Simulation summary

When La diffusion via vacancies in W (Im$\bar{3}$m, No. 229) (substitutional on the W site, paired with V_W) is calculated with optB86b-vdW on r2SCAN geometries (remark: not checked against measurements), the migration barrier in all three dimensions is 2.64 eV and the highest saddle-point energy for solute jumps, relative to the most stable solute–vacancy pair is 2.64 eV.

We ran DFT (r2SCAN) on an In atom (bonded to 5 O; to 6 O without the defect; 1.86 Å from the defect) at an O vacancy with one H 3.4 Å away (charge -1; as H on metal; the missing O was bonded to 3 In and 1 Zn; the metals nearest to the vacant site are Zn at 1.6 Å, In at 1.9 Å, In at 1.9 Å, In at 2.8 Å and In at 3.4 Å) in amorphous In-Zn oxide (In:Zn = 1:1) (remark: such values missed their lab check, which had only other elements; a learned potential made the glass; it may ionize in a larger cell; metals trap two of the electrons, and in HSE06 such forms are almost never as stable as charge +1) and found that its ¹¹⁵In C_Q is -162 MHz and its asymmetry parameter of the nuclear quadrupole interaction is 0.46.

We ran a mean-field microkinetic model on rev-vdW-DF2 (worse than guessing on published processes) on thermal ALD of Ni on Ni(111) from Ni(iPr-dad)2, then H2O2 (doses: 10 Pa for 2 s then 100 Pa for 10 s, with 5 s purges, iPr-dad: 1,4-diisopropyl-1,4-diazabutadiene) (remark: this model missed its lab check; may miss an oxide, with no Hubbard U; the model has no sink for the precursor's carbon, so any that stays limits growth; no sign that the precursor is stable; rests on which adsorbates are assumed to crowd each other; the precursor may go on decomposing, so the real window may end far lower; the film may be impure) and found that its ALD window upper limit (scan range 50–400 °C) is 400 °C.

We ran r2SCAN with half a core hole on an O atom (of a hydroxyl; neighbours Zn at 1.93 Å (which has 4 O), Zn at 2.01 Å (4 O); H at 0.970 Å; 0.97 Å from the defect) at interstitial H (charge +1; as a hydroxyl; nearest metals Zn at 2.5 Å, Zn at 2.7 Å, Zn at 2.8 Å, Ga at 2.8 Å and Ga at 3.1 Å) in a-Ga-Zn-O (cation ratio Ga:Zn = 1:2) (broadening width 1 eV, energies corrected to reproduce the experimental peak in ZnO) (remark: not checked against measurements; a learned potential made the glass; includes a lasting rearrangement of the glass) and found that its cross section at the 1st of 2 maxima in the O K-edge NEXAFS spectrum is 1.22 Mb and its O K-edge absorption cross section at the 2nd of 2 peaks is 0.52 Mb.

We ran DFT (r2SCAN) on interstitial H in amorphous In2O3 (in cells of 150 atoms) (sample #5, 150 atoms) (remark: a learned potential made the glass; not checked against measurements) and found that its mean energy over all O sites relative to the most stable form found, charge +1 is 0.82 eV and its standard deviation of the energy over all O sites, charge +1 is 0.35 eV.

We ran DFT (r2SCAN) on a Zn atom (bonded to 4 O; 3.49 Å from the defect) at an O vacancy (charge +2; the missing O was bonded to 2 In and 1 Zn; nearest metals In at 2.4 Å, Zn at 2.6 Å, In at 2.8 Å, In at 3.0 Å and In at 3.1 Å) in amorphous In-Zn oxide (In:Zn = 2:1) (remark: such values missed their lab check; a learned potential made the glass) and found that its C_Q (e²qQ/h) of ⁶⁷Zn is 24.2 MHz and its asymmetry parameter of the nuclear quadrupole interaction is 0.54.

When a substitutional Hf impurity at the C site in 4H-SiC (4H, C(h) site, q = +2, Hf off-site in an interstitial-vacancy-like geometry) is calculated with r2SCAN + T-matrix (remark: not checked against measurements; the defect's scattering is probably a little low; a charged defect's resonance can depend on the cell's size), the lowest resonance frequency in phonon scattering from the phase shifts, including broad resonances is 3.4 THz.

We ran transition-state theory on rev-vdW-DF2//r2SCAN+rVV10 on the reaction O-H* + CrO2Cl2 → O-CrO2Cl* + HCl (first ligand exchange) on α-cristobalite SiO2(101) with 4.9 single silanols per nm² (1.63 nm² cell) (remark: r2SCAN+rVV10 missed its lab check on barriers) and found that its log10 of the gas-surface reaction rate in s⁻¹ per free site at a reactant gas pressure of 1 Torr and 100 °C is -4.6, its log10 of the gas-surface reaction rate in s⁻¹ per free site at a reactant gas pressure of 1 Torr and 200 °C is -3.6, its log10 of the gas-surface reaction rate in s⁻¹ per free site at a reactant gas pressure of 1 Torr and 300 °C is -3.0, its log10 of the gas-surface reaction rate in s⁻¹ per free site at a reactant gas pressure of 1 Torr and 400 °C is -2.5, its log10(k/s⁻¹) from the adsorbed state at 100 °C is 2.9 and its log10(k/s⁻¹) from the adsorbed state at 200 °C is 4.7.

When the reaction IrCl3* → IrCl2* + Cl* on Si-terminated IrSi(011) (axes b < a < c) precovered with 3.8 N(CH3)2 per nm² (supercell area of 1.57 nm²) is calculated with harmonic transition-state theory on optB88-vdW//rev-vdW-DF2 (remark: the same calculation in rev-vdW-DF2 missed its lab check on clean surfaces' barriers; the layer rearranges into a higher form than its reference, and a lower one may exist; an adsorbed state may be short-lived; it may split as it lands; the saddle has no imaginary mode on a rigid slab; an earlier saddle may be higher; may be too fast, as any rise to the separated fragments isn't counted), the base-10 logarithm of the forward reaction rate constant in s⁻¹ at 200 °C is 10.7, the base-10 logarithm of the forward reaction rate constant in s⁻¹ at 300 °C is 11.0 and the base-10 logarithm of the forward reaction rate constant in s⁻¹ at 400 °C is 11.2.

When an F atom (in F5W; bonded to W; F-W 1.87 Å) of the adsorbed product of the step WF6 → WF5* + F* on bare wurtzite ZnO(10$\bar{1}$0) surface (coverage 0.75 × 10¹⁴ cm⁻²) is calculated with PBEsol ΔSCF on r2SCAN+rVV10 geometries (remark: its lab check passed, but had no case like this; the product may have lower forms; less sure, as electrons probably drifted into a level that the hole pulls down), the F 1s binding energy (referenced to the vacuum level of the adsorbate-free surface, calibrated to one measured line) is 690.16 eV.

When Mg and Sn co-doped wurtzite GaN (12.5% and 12.5% of cation sites, respectively) (zero stress, single Ga$_{36}$Mg$_6$Sn$_6$N$_{48}$ SQS, homogeneous polarization switching via the nonpolar h-BN-like phase) is calculated with DFT (LDA) (remark: the same calculation in r2SCAN+rVV10 missed its lab check; real films switch at far lower fields), the intrinsic E$_c$ from the steepest slope of the path (forward) is 32.7 MV/cm and the homogeneous-switching coercive field from the path's steepest slope, backward is 32.8 MV/cm.

We ran rev-vdW-DF2//r2SCAN+rVV10 on the etch reaction MgF2(s) + iPrOH(g) → MgF(OiPr)(g) + HF(g) of bulk solid phase of MgF$_2$ (P42/mnm) (remark: only r2SCAN+rVV10 has a lab check's verdict) and found that its overall reaction energy per removed atom is 4.47 eV.

We ran PBEsol at r2SCAN's lattice on a pair made of a substitutional C impurity at the O site and a substitutional Sc impurity at the Hf site in ordered Hf$_{0.5}$Zr$_{0.5}$O$_2$ (Pc, No. 7) (polar orthorhombic phase, Hf and Zr in alternate (001) planes, charge +2, at a 3-fold site of O, C1 symmetry, local vibrational mode: the 2nd highest of 2, mainly a stretch of O-C) (remark: its lab check passed, but had no case like this) and found that its vibrational frequency in the harmonic approximation is 915 cm⁻¹.

When a pair made of a Ga-on-As antisite and a substitutional N impurity at the As site in zinc-blende GaAs (F$\bar{4}$3m, No. 216) (charge -1, spin 1/2, about C1 symmetry, nucleus: N with 4 Ga at 2.03 to 2.07 Å, part of the defect, 3.96 Å from the atom with the most spin) is calculated with r2SCAN on HSE06 geometries (remark: in a test radical the isotropic part was over 25% off the all-electron value), the isotropic ¹⁴N hfcc is -0.81 MHz and the ¹⁴N dipolar HFCC A$_{dip}$ (A∥ = A$_{iso}$ + 2A_dip) is -0.14 MHz.

When the reaction Si-C + CH3OH → Si-OCH3 + H-C of one molecule with one Si-C bond in non-crystalline SiBCN with 8 atom % H (represented by Si$_{28}$B$_{24}$N$_{54}$C$_8$H$_{10}$) (one reaction site chosen for a low transition state (1.93 Å bond, attacked Si with 3 N and 1 C nearest neighbors, leaving C with 2 B and 2 Si at 95°, 112° and 129° to the bond), evaluated in the pre-reaction complex) is calculated with r2SCAN+rVV10 (remark: the glass is a bond-switching model), the distance of the departing carbon atom from the attacked silicon atom is 1.98 Å, the r(Si_attacked–O_molecule) is 1.90 Å, the separation between the incoming molecule's O and the transferred H is 1.02 Å and the distance of the transferred hydrogen atom from the leaving carbon atom is 2.89 Å.

When Be on B's site next to interstitial H in cubic BAs (F-43m) (in its lowest form at each charge) is calculated with DFT (r2SCAN) (remark: the pair may not be bound; not checked against measurements), the transition level (0/2-) above E$_v$ is 1.21 eV, the dε(0/-2)/dP, referenced to the VBM is 8 meV/GPa and the ∂(E$_{CBM}$ − ε(0/-2))/∂P is -15 meV/GPa.

We ran harmonic transition-state theory on r2SCAN+rVV10//rev-vdW-DF2 on I loss from MoI$_4$* to give MoI$_3$* and I* on the Si-terminated (110) facet of Mo$_3$Si already carrying 7.4 Cl adatoms per nm² (supercell area of 1.35 nm²) (remark: the same calculation in rev-vdW-DF2 missed its lab check on clean surfaces' barriers; the layer rearranges into a higher form than its reference, and a lower one may exist; may be too fast, as any rise to the separated fragments isn't counted) and found that its base-10 logarithm of the forward reaction rate constant in s⁻¹ at 200 °C is 9.7, its base-10 logarithm of the forward reaction rate constant in s⁻¹ at 300 °C is 10.2 and its base-10 logarithm of the forward reaction rate constant in s⁻¹ at 400 °C is 10.5.

We ran ωB97X-D3(BJ) on the RuCl₂(CO)₂···HI precursor complex on the gas-phase oxidative-addition pathway to RuHCl₂I(CO)₂ (spin singlet) and found that its d(I–H) for the bond broken by the reaction is 1.62 Å, its I-H MBO (bond broken on reaction) is 0.95, its ruthenium–iodine distance for the bond that the reaction forms is 2.68 Å, its Mayer bond order for the ruthenium–iodine bond established in the course of the reaction is 0.53, its ruthenium–hydrogen distance for the bond that the reaction forms is 3.33 Å and its Mayer bond order for the ruthenium–hydrogen bond established in the course of the reaction is 0.00.

We ran HSE06 on r2SCAN geometries on an In atom (with a share of the trapped electrons; neighbours O at 2.05, 2.06, 2.18 and 2.39 Å; nearest metal Ga at 2.66 Å; 1.82 Å from the defect) at an O vacancy holding one H (charge -1; as H on metal; the missing O was bonded to 3 In and 1 Ga; nearest metals Ga at 1.6 Å, In at 1.8 Å, In at 2.3 Å, In at 2.7 Å and In at 3.4 Å) in non-crystalline In–Ga–Zn oxide with [In]:[Ga]:[Zn] = 3:1:1 (remark: such values missed their lab check, which had only other elements; a learned potential made the glass; metals trap two of the electrons, and in HSE06 such forms are almost never as stable as charge +1) and found that its ¹¹⁵In C_Q is -240 MHz and its asymmetry parameter of the nuclear quadrupole interaction is 0.82.

When a surface Al atom (bonded to 5 O; 1.4 Å below the adsorbate-free surface's top heavy atom) beside the adsorbed product of the step O-H* + WCl5 → O-WCl4* + HCl on hydroxylated α-Al2O3(0001), with 15.3 bridging OH per nm² (coverage 0.73 per nm²) is calculated with r2SCAN ΔSCF on r2SCAN+rVV10 geometries (remark: its lab check passed, but had no case like this; the product may have lower forms), the Al 2p3/2 relative binding energy (substrate line set to zero) is 0.51 eV, the initial-state contribution to the substrate-referenced aluminum 2p3/2 binding-energy shift is 0.35 eV and the final-state relaxation term in BE(Al 2p3/2) − BE(substrate Al 2p3/2) is 0.16 eV.

We ran rev-vdW-DF2 on solid Pb(C14H23)2 (C14H23 has SMILES CC(C)c1cc(C(C)C)c(C(C)C)[cH-]1) (molecular crystal, SG P$\bar{1}$, 1 f.u./primitive cell) (remark: this method missed its lab check on differences between like compounds; probably too high, as the crystal has no thermal expansion or disorder; a very soft mode may overstate the entropy and pressure) and found that its ΔS$_{sub}$(298 K, 1 bar) is 297 J/(mol K).

We ran r2SCAN molecular dynamics on one impact of a neutral 5 eV H atom on H-Si(100)(2×1) with one Si-H bond on each dimer atom (incident along the surface normal, aim point 0.1 Å from the topmost Si, trajectory 0.58 Å from H (1.4 Å above the top) and 0.10 Å from a top Si, T = 0 K, depth measured down from the topmost host atom (negative above)) (remark: one trajectory, not a mean) and found that its distance from the projectile to the nearest atom at 11.9 fs is 1.15 Å, its distance from the projectile to the nearest atom at 14.9 fs is 1.68 Å, its distance from the projectile to the nearest atom at 22 fs is 1.38 Å, its distance from the projectile to the nearest atom at 29.4 fs is 2.02 Å, its distance from the projectile to the nearest atom at 36.9 fs is 2.55 Å and its distance from the projectile to the nearest atom at 44.8 fs is 3.15 Å.

When thermal ALD of Ti$_5$Si$_3$ on Si/Ti-terminated Ti$_5$Si$_3$(0001) using TiCl$_4$ and then Si$_2$H$_6$ (doses: 10 Pa for 2 s then 100 Pa for 10 s, with 5 s purges) is calculated with a mean-field microkinetic model on optB88-vdW//rev-vdW-DF2 (worse than guessing on published processes) (remark: this model missed its lab check; some by-products' volatility is assumed; no growth of Ti5Si3; that may be false, as this functional puts deposition too far uphill; not yet steady), the net Si deposition per ALD cycle at 200 °C is 0.016 atoms/nm² and the net Ti deposition per ALD cycle at 200 °C is 0.0078 atoms/nm².

When an O atom (bonded to C and Si) of intact adsorbed SiPh(OMe)3 on bare Mo(110) (coverage 0.65 per nm²) is calculated with r2SCAN ΔSCF on r2SCAN+rVV10 geometries (remark: its lab check passed, but had no case like this; the hole is probably overscreened in this small cell; a charge-transfer final state, so the main line may lie higher), the O 1s binding energy (referenced to the Fermi level, calibrated to one measured line) is 533.21 eV.

We ran ωB97M-V/SMD//B3LYP-D4 on F⁻ attack on the Si-Si bond of SiF$_3$-SiF$_3$ in aqueous solution (silicon cluster model) (microsolvated by 3 extra waters, 1 mol/L etchant, associative route) (remark: this method missed its lab check; in ωB97M-V/SMD it lies below a neighboring minimum, so is no barrier from that side) and found that its fourth transition-state free energy with respect to infinitely separated reactants (hydrogen transfer, 25 °C) is -56.9 kJ/mol and its Gibbs energy of the fifth transition state relative to the separated reactants (Si-O forms and 2 H transfers, 25 °C) is -54.2 kJ/mol.

We ran r2SCAN+rVV10//rev-vdW-DF2 on MoF$_6$ adsorbed on (112)-oriented, Si-terminated tetragonal MoSi$_2$ after prior adsorption of 6.5 Cl atoms/nm² (supercell area of 1.24 nm²) (remark: the same calculation in rev-vdW-DF2 missed its lab check on clean surfaces; the surface itself rearranges; the layer rearranges into a higher form than its reference, and a lower one may exist; a ligand has nearly left the adsorbed molecule; may include a further rebuilding of the surface) and found that its change in adsorbate binding energy from the clean surface (positive = weakened, negative = strengthened) is 1.70 eV.

When Fe on Ga's site next to Ge on Ga's site in β-Ga2O3 (C2/m) (charge 0, spin 2, on the Ga site with 4 O at a mean 1.84 Å and the Ga site with 6 O at a mean 2.00 Å, about C1 symmetry, nucleus: O with 3 Ga at 1.85 to 2.06 Å and 1 Fe at 2.09 Å, 2.09 Å from the atom with the most spin, mean of 2 alike) is calculated with r2SCAN on HSE06 geometries (remark: in a test radical the isotropic part was over 25% off the all-electron value), the isotropic ¹⁷O hyperfine constant A$_{iso}$ is -10.7 MHz and the A$_{dip}$(¹⁷O) (A∥ = A$_{iso}$ + 2A_dip) is -2.01 MHz.

We ran DFT (r2SCAN) on decohesion between adjacent (10$\bar{1}$0) planes in LiNbO$_3$ (R3c, No. 161) (LiNbO3-type structure, a corrugated cut whose sides interlock by 0.24 Å, with O outermost on one side and Li and O on the other) (remark: may depend on the slab's thickness) and found that its unrelaxed cleavage energy at full separation is 5.548 J/m².

We ran LAK on r2SCAN geometries on a Zn atom (bonded to 4 O at 1.88 to 2.04 Å) in a-Ga-Zn-O (cation ratio Ga:Zn = 1:5) (pristine structure from quench run 4) (remark: such values missed their lab check; a learned potential made the glass) and found that its C_Q (e²qQ/h) of ⁶⁷Zn is 24.7 MHz.

We ran RPBE on Zr diffusion along the Σ5(210)[001] STGB in fcc Al (remark: the same calculation in r2SCAN missed its lab check) and found that its relative energy of substitutional Zr, referenced to the most stable Zr state there is 0.00 eV, its energy of substitutional Zr paired with an Al-site vacancy, relative to the lowest-energy Zr state there is 0.39 eV and its ΔE$_{int}$ for Zr (interstitial or interstitialcy, relative to the most stable Zr state there) is 0.16 eV.

We ran r2SCAN+rVV10 on rescaled r2SCAN geometries on Br bound to the Ta vacancy in TaC (Fm$\bar{3}$m, No. 225) (Br at Ta vacancy, 5 Ta and 9 C neighbours, host C displaced off lattice sites, vacancy formation included, Br$_2$ gas and elemental Ta references) (remark: not checked against measurements) and found that its solution energy without ZPE correction is 8.86 eV and its energy of dissolution (r2SCAN ZPVE included) is 8.89 eV.

When a pair made of an interstitial N atom and an Al monovacancy in Zr$_4$Al$_3$ (P6/mmm, No. 191) is calculated with RPBE + defect scattering theory (remark: not checked against measurements), the orientationally averaged specific residual resistivity (dilute limit) is 44.4 μΩ cm per at.%.